We ran PBEsol on monoclinic WTa3As4 in Cc, No. 9 and found that its density of states N(E) averaged over approximately E_F ± 0.4 eV is 0.418 states/eV per atom.

We ran PBEsol on rhombohedral CrNb2Ti2N5 in R3m, No. 160 and found that its density of states N(E) averaged over approximately E_F ± 0.4 eV is 0.449 states/eV per atom, its spin polarization near the Fermi level is 3.97 %, its largest local spin magnetic moment μ_spin is 2.053 μ_B and its energy relative to the R-3m ordering with 29% unlike pairs is 7.419 meV per atom.

When tetragonal Ag7Cr in I4/mmm, No. 139 is calculated with r2SCAN (remark: not the ground state; doubtful), the density of states N(E) averaged over approximately E_F ± 0.4 eV is 0.322 states/eV per atom.

When hexagonal VNb3Se8 in P-6m2, No. 187 is calculated with rVV10, the density of states N(E) averaged over approximately E_F ± 0.4 eV is 0.681 states/eV per atom, the spin polarization near the Fermi level is -6.14 %, the Voigt–Reuss–Hill shear modulus is 24.37 GPa, the E_Hill is 61.90 GPa, the elastic stiffness coefficient c11 is 129.8 GPa and the elastic stiffness coefficient c12 is 42.57 GPa.

We ran HSE03 on trigonal Zn2Au2Ba3P4 in P-3m1, No. 164 and found that its density of states N(E) averaged over approximately E_F ± 0.4 eV is 0.114 states/eV per atom.

We ran r2SCAN+D3(BJ) on orthorhombic Mo3TaS8 in Imm2, No. 44 and found that its density of states N(E) averaged over approximately E_F ± 0.4 eV is 0.248 states/eV per atom.

When MnIn2Al6 in P-62c is calculated with LDA, the density of states N(E) averaged over approximately E_F ± 0.4 eV is 0.506 states/eV per atom, the spin polarization near the Fermi level is -6.87 % and the largest local spin magnetic moment μ_spin is 2.589 μ_B.

We ran HSE06 on orthorhombic Sn2Pd3Co5Sr4Ge6 in Fmm2, No. 42 and found that its density of states N(E) averaged over approximately E_F ± 0.4 eV is 0.328 states/eV per atom, its spin polarization near the Fermi level is -1.65 % and its largest local spin magnetic moment μ_spin is 1.962 μ_B.